DFT (r2SCAN) run on rhombohedral AlAg in R-3m, no. 166, CuPt-type starting geometry (remark: doubtful) finished: Fermi-surface average of vF = 9.648 10⁵ m/s
DFT-PBEsol run on MoW3 in Fm-3m (remark: doubtful) finished: Fermi-surface average of vF = 5.408 10⁵ m/s
PBE+D2 run on B2 CoFe in Pm-3m, at 7.5 GPa (remark: doubtful) finished: Fermi-surface average of vF = 3.539 10⁵ m/s
PBE+SOC run on tetragonal TlAuTe2 in I-4m2, no. 119, in the unit cell of AgTlTe2 finished: Fermi-surface average of vF = 6.582 10⁵ m/s
PW91 run on rhombohedral HfWCSi in R3m, no. 160 finished: Fermi-surface average of vF = 3.681 10⁵ m/s
WC run on TiCd in P4/nmm, on the lattice of TiAg (remark: doubtful) finished: Fermi-surface average of vF = 3.047 10⁵ m/s
DFT-PBE run on rhombohedral Sn2CGe in R3m, no. 160 (remark: doubtful) finished: Fermi-surface average of vF = 4.554 10⁵ m/s
r²SCAN+rVV10 run on 1T-PtTe2, -2% biaxial strain parallel to (10-10) (remark: doubtful) finished: Fermi-surface average of vF = 5.523 10⁵ m/s
DFT-PBEsol run on PtMn3 in Pm-3m (remark: doubtful) finished: Fermi-surface average of vF = 3.506 10⁵ m/s
WC run on tetragonal Ni2MnMo in P4/mmm, no. 123 (remark: not the ground state; doubtful) finished: Fermi-surface average of vF = 3.071 10⁵ m/s
DFT (r2SCAN) run on Heusler AlFe2Mn in Fm-3m, no. 225 (remark: not the ground state) finished: Fermi-surface average of vF = 1.867 10⁵ m/s, max. atomic spin moment ms = 2.269 μB
DFT (LDA) run on B2 ZnY in Pm-3m, no. 221 (remark: doubtful) finished: Fermi-surface average of vF = 2.736 10⁵ m/s
DFT-PBE run on rock-salt HfN in Fm-3m (remark: doubtful) finished: Fermi-surface average of vF = 10.99 10⁵ m/s
WC run on tetragonal VMoN2 in P4/mmm, no. 123 finished: Fermi-surface average of vF = 4.390 10⁵ m/s
DFT-PBE run on L12 AuPd3, +2% biaxial strain parallel to (110) (remark: doubtful) finished: Fermi-surface average of vF = 2.465 10⁵ m/s
DFT (r2SCAN) run on cubic LiAgPd2 in Fm-3m, no. 225 finished: Fermi-surface average of vF = 4.269 10⁵ m/s